DFT results

[rev-vdW-DF2] clean Cu2O(111), ordered monolayer of the carboxylic acid C12H24O3 (R-COOH → RCOO* + H*, R = 11-hydroxyundecyl, H* on a surface anion), molecular coverage 3.23 nm⁻², 1 per periodic cell (remark: a non-stoichiometric surface may be more stable; protons moved, so the layer isn't quite the equation's product; includes a rearrangement of the surface): tail gauche bond count = 0 per cell, mean molecule–substrate bond count = 1 per molecule, adsorbate–surface O–Cu bond length = 1.86 Å
[LAK on r2SCAN geometries] InGaZnO4 quenched into the amorphous state at 270 K ps⁻¹, O atom (bonded to 2 In, 1 Ga and 1 Zn; 3.66 Å from the defect) at interstitial H (charge -1; as a hydroxyl; nearest metals Ga at 2.5 Å, Ga at 2.6 Å, Zn at 2.6 Å, Ga at 2.8 Å and Zn at 2.9 Å) (remark: such values missed their lab check; a learned potential made the glass; it may ionize in a larger cell; metals trap two of the electrons, and in HSE06 such forms are almost never as stable as charge +1): C_Q(¹⁷O) = -1.98 MHz